When V2O5 in Ama2 is calculated with G0W0@r²SCAN, the calculated Eg^dir (G0W0+SOC) is 2.93 eV and the calculated G0W0+SOC direct–fundamental gap difference is 0.00 eV. When MgZnTe2 in No. 122 is calculated with G0W0@r²SCAN (with r²SCAN's spin-orbit coupling added), the calculated Eg^dir (G0W0+SOC) is 2.99 eV and the calculated G0W0+SOC direct–fundamental gap difference is 0.00 eV. When RbInP in C2/m is calculated with G0W0@r²SCAN (with r²SCAN's spin-orbit coupling added), the calculated Eg^dir (G0W0+SOC) is 1.65 eV and the calculated G0W0+SOC direct–fundamental gap difference is 0.33 eV. When TlNbI3Br2Cl in No. 9 is calculated with G0W0@r²SCAN (with r²SCAN's spin-orbit coupling added), the calculated Eg^dir (G0W0+SOC) is 1.50 eV and the calculated G0W0+SOC direct–fundamental gap difference is 0.00 eV. We ran G0W0@r²SCAN (with r²SCAN's spin-orbit coupling added) on Li2PtO3 in No. 70 and found that its calculated Eg^dir (G0W0+SOC) is 4.06 eV and its calculated G0W0+SOC direct–fundamental gap difference is 0.02 eV. We ran G0W0@r²SCAN (with r²SCAN's spin-orbit coupling added) on ScGaRh2O6 in No. 146 and found that its calculated Eg^dir (G0W0+SOC) is 3.03 eV and its calculated G0W0+SOC direct–fundamental gap difference is 0.02 eV. We ran G0W0@r²SCAN (with r²SCAN's spin-orbit coupling added) on Zr3SnO8 in No. 3 and found that its calculated Eg^dir (G0W0+SOC) is 5.82 eV and its calculated G0W0+SOC direct–fundamental gap difference is 0.11 eV. When RbSbTeO6 in No. 74 is calculated with G0W0@r²SCAN (with r²SCAN's spin-orbit coupling added), the calculated Eg^dir (G0W0+SOC) is 3.99 eV and the calculated G0W0+SOC direct–fundamental gap difference is 0.39 eV. We ran G0W0@r²SCAN (with r²SCAN's spin-orbit coupling added) on MgHgSeS in No. 160 and found that its calculated Eg^dir (G0W0+SOC) is 1.39 eV and its calculated G0W0+SOC direct–fundamental gap difference is 0.00 eV. When Ba2BiNbO6 in No. 148 is calculated with G0W0@r²SCAN (with r²SCAN's spin-orbit coupling added), the calculated Eg^dir (G0W0+SOC) is 3.13 eV and the calculated G0W0+SOC direct–fundamental gap difference is 0.04 eV. We ran G0W0@r²SCAN (with r²SCAN's spin-orbit coupling added) on Li13I17 in No. 5 and found that its calculated Eg^dir (G0W0+SOC) is 2.87 eV and its calculated G0W0+SOC direct–fundamental gap difference is 0.13 eV. We ran G0W0@r²SCAN (with r²SCAN's spin-orbit coupling added) on SrPbSeS in No. 123 and found that its calculated Eg^dir (G0W0+SOC) is 0.78 eV and its calculated G0W0+SOC direct–fundamental gap difference is 0.00 eV.